- Ruddlesden-Popper Sr2ZrO4: r2SCAN+rVV10 formation energy -3.44 eV per atom
- bismuth selenide chloride (Pnma): r2SCAN+D4 formation energy -0.79 eV per atom